Calculated properties

At the PET-MAD-S 1.6 (machine-learned potential) level, rhombohedral Ir2Zn3 (R-3m) shows a lowest optical phonon at the zone centre (negative if imaginary) of 76.93 cm⁻¹.
At the r2SCAN+D3(BJ) level, Ag3VS2Se2 (Cmm2) (remark: without LO-TO splitting) shows a highest zone-center phonon frequency of 398 cm⁻¹.
At the DFT-r2SCAN level, tetragonal MgCd2ZnS4 (P-42m) shows a calculated band gap of 2.28 eV.
According to HISS, monoclinic Pb5SnTe6 (C2/m) has a transverse speed of sound in a polycrystal of 1.924 km/s and an elastic Debye temperature of 196.0 K.